- BaFeNiP$_{2}$ in Imm2, No. 44, K substitutional on Ba, site fraction 1/6: DFT (PBEsol) density of states within about 0.4 eV of the Fermi level 0.645 states/eV per atom, net spin moment of the cell 0.000 μB, largest spin moment on one atom 1.040 μB